First-principles data

Sc3Se2Te2 in C2/m was studied in r²SCAN, where its ΔE_f equals -1.69 eV per atom.

Ti3W13 in Amm2 was studied in r²SCAN, where its ΔE_f equals -0.05 eV per atom.

RbNaO in P4/nmm was studied in rev-vdW-DF2, where its ΔE_f equals -1.21 eV per atom.

AsAu3Sr2 in Imm2 was studied in r²SCAN, where its ΔE_f equals -0.90 eV per atom.

Within r²SCAN, Sr5Zn6 in Cmmm is found to have a ΔE_f of -0.21 eV per atom.

terbium oxide selenide in P-3m1 was studied in r²SCAN, where its ΔE_f equals -3.44 eV per atom.

Within r²SCAN, As4FeNi in P21/c is found to have a ΔE_f of -0.20 eV per atom.

Cd4Na3 in Immm was studied in r2SCAN+rVV10, where its ΔE_f equals -0.03 eV per atom.

CaCu2O3 in Pmmn was studied in r2SCAN+U, where its ΔE_f equals -1.62 eV per atom.

Within r2SCAN+rVV10, BNTi2 in Cmcm is found to have a ΔE_f of -1.50 eV per atom.

ScHf2Sn in P4/mmm was studied in r²SCAN, where its ΔE_f equals -0.28 eV per atom.

Within HSEsol, Ga2Te5 in I4/m is found to have a ΔE_f of -0.30 eV per atom.